bixbyite In2O3 [Ia-3], interstitial As, charge +3 by r²SCAN => As-O bond length (3 nearest O atoms) 1.81 Å, distance from As to each of its 4th through 6th closest O neighbors 2.67 Å